Computed values

* rhombohedral HfSn$_2$Se$_6$ [R$\bar{3}$, No. 148], sheet, N = 2 layers: HSE06+D3 calculated smallest direct gap 1.300 eV
* monoclinic Al$_6$PAs$_5$ [C2, No. 5], (100)-oriented surface, 6.0-Å-thick slab: r²SCAN calculated smallest direct gap 0.768 eV
* orthorhombic In$_3$GaP$_3$Sb [Amm2, No. 38], (010)-oriented surface, 20.9-Å-thick slab: mBEEF calculated smallest direct gap 0.443 eV
* orthorhombic IrAsTe [Pca2$_1$, No. 29]: r2SCAN+D3(BJ) calculated smallest direct gap 1.525 eV